{"formula": "silicon dioxide", "sg": "P6_322", "case": "neutral Si vacancy, 36-atom supercell, O-rich conditions", "xc": "SevenNet-0 (machine-learned potential)", "formation energy [eV]": 7.75}